Simulation summary

compound, method, remark, thermochemical threshold energy at 0 K [eV]
gas-phase ion-pair process e⁻ + Y(OH)3 → Y(OH)2⁺ + OH⁻ + e⁻, CCSD(T)//ωB97X-D3(BJ), not checked against measurements, 9.27